Calculations on a vacancy–hydrogen defect pair (V<sub>O</sub>–H<sub>i</sub>) in baddeleyite-type hafnium oxide (charge state -2, 4-fold coordinated O site, C1 symmetry) with HSE06 at r2SCAN's lattice yield a d<sub>min</sub>(H–Hf) at the defect of 1.958 Å.

Calculations on a vacancy of O next to interstitial H in HfSiO4 (I41/amd) (charge -1, C1 symmetry) with PBEsol at r2SCAN's lattice yield a d<sub>min</sub>(H–Hf) at the defect of 1.955 Å.

Calculations on an yttrium–hydrogen defect pair (Y<sub>Zr</sub>–H<sub>i</sub>) in HfZrO<sub>4</sub> (HZO) (Pc) (C1-symmetric defect in the -2 charge state, polar orthorhombic host with alternating hafnium and zirconium (001) planes) with RPBE at r2SCAN's lattice yield a H–Hf bond length at the defect (96-site supercell, single k-point) of 2.008 Å.